[ωB97X-D3(BJ)] TS of the silylation InF3(g) + Si2Cl6(g) → In(SiCl3)F2(g) + SiCl3F(g), reaction path with 2S+1 = 1: length of the breaking In–F bond = 2.23 angstrom, Mayer bond order (MBO) of the In–F bond being broken = 0.23, breaking Si-Si bond distance = 2.72 angstrom, Mayer bond order of the breaking Si-Si bond = 0.56, length of the forming In–Si bond = 3.71 angstrom, Mayer's bond order for the nascent indium-silicon bond = 0.00